Within transition-state theory on rev-vdW-DF2//r2SCAN+rVV10 (no better than guessing on published processes), the initial uptake of bis(ethylcyclopentadienyl)ruthenium after the inhibitor 1-hexyne (100 Pa; a full layer wherever it stays) on bare TiN(100) versus amorphous Si3N4 with 4.3 NH2 and 4.3 NH per nm² (precursor at 10 Pa) (remark: this method missed its lab check on sticking probabilities; first steps on ideal surfaces, not a film's selectivity; one patch of a glass that a learned potential made; the limits are for a further step that takes 1 s or no time; the slab has a lower form; this approach missed its lab check on selectivity; uptake on Si3N4 is rough; uptake on TiN(100) may be too low) is found to have a lower bound on log₁₀(r_TiN(100)/r_Si3N4) at 150 °C of 14.8, a lower bound on log₁₀(r_TiN(100)/r_Si3N4) at 350 °C of 10.2, an upper limit of the base-10 logarithm of the uptake rate on TiN(100) relative to Si3N4 at 150 °C of 18.7 and an upper limit of the base-10 logarithm of the uptake rate on TiN(100) relative to Si3N4 at 350 °C of 12.9.